DFT results

Nb1 S2, isolated sheet, biaxial strain ε∥ = +3%; DFT (PBEsol); DOS within ~0.2 eV of EF: 0.924 states/eV per atom; strain energy per atom: 24.83 meV atom⁻¹; mean in-plane 2D stress (positive = tensile): 4.090 N/m
orthorhombic Ag3 Pt3 Si2 (No. 47); DFT (PBEsol); DOS within ~0.2 eV of EF: 0.514 states/eV per atom
hexagonal N1 Zr1 (No. 194); DFT (PBE); DOS within ~0.2 eV of EF: 0.275 states/eV per atom
YAgO2 (P-6m2), started as P3m1; WC (remark: doubtful); DOS within ~0.2 eV of EF: 0.120 states/eV per atom
NiAs-type MoN, +2.25% (11-20) biaxial strain; PW91; DOS within ~0.2 eV of EF: 0.529 states/eV per atom; Fermi velocity averaged over the Fermi surface: 6.373 10⁵ m/s
IrRhAg6 (P-6m2); r2SCAN+SOC; DOS within ~0.2 eV of EF: 0.797 states/eV per atom
Co2Ni2SiGe3 (Pm), -3% uniaxial strain along [010]; DFT-LDA; DOS within ~0.2 eV of EF: 0.377 states/eV per atom; strain energy per atom: 1.927 meV atom⁻¹; uniaxial tensile stress (negative in compression): -1.900 GPa
CuO (P42/mmc), -3% biaxial strain in the (001) plane; DFT (PBEsol); DOS within ~0.2 eV of EF: 0.570 states/eV per atom; Fermi velocity averaged over the Fermi surface: 2.936 10⁵ m/s
BaSi2 (P6/mmm), +1% uniaxial strain along [1-100]; AM05; DOS within ~0.2 eV of EF: 0.595 states/eV per atom
TiTa2Nb2N5 (R-3m); r2SCAN meta-GGA; DOS within ~0.2 eV of EF: 0.436 states/eV per atom
cubic Ag2 Tm1 Y1 (No. 225), +1.5% (111) biaxial strain; DFT (PBE); DOS within ~0.2 eV of EF: 2.384 states/eV per atom; Fermi velocity averaged over the Fermi surface: 1.563 10⁵ m/s; spin polarisation of the electronic states near the Fermi level: -72.46 %; highest spin magnetic moment among all atomic sites: 1.325 Bohr magnetons; strain energy per atom: 3.721 meV atom⁻¹; average in-plane stress (tensile positive): 1.660 GPa
tetragonal Ir2 Pd1 (No. 139), -1.5% [001] uniaxial strain; RPBE; DOS within ~0.2 eV of EF: 1.292 states/eV per atom
trigonal Ga1 Li1 S1 Se1 (No. 156), (0001) biaxial strain, ε∥ = +2%, ε⊥ = 0; DFT-LDA; DOS within ~0.2 eV of EF: 0.192 states/eV per atom; strain energy per atom: 4.085 meV atom⁻¹; average in-plane stress (tensile positive): 1.559 GPa
hexagonal Cu3 Pt1 (No. 187); WC; DOS within ~0.2 eV of EF: 0.347 states/eV per atom; Fermi velocity averaged over the Fermi surface: 8.381 10⁵ m/s
C15 TiCo2; DFT-LDA; DOS within ~0.2 eV of EF: 1.295 states/eV per atom
orthorhombic Co1 Fe1 Ni1 Pd1 (No. 47), -1.5% (100) biaxial strain; DFT (PBE); DOS within ~0.2 eV of EF: 0.712 states/eV per atom; spin polarisation of the electronic states near the Fermi level: -57.49 %; highest spin magnetic moment among all atomic sites: 2.840 Bohr magnetons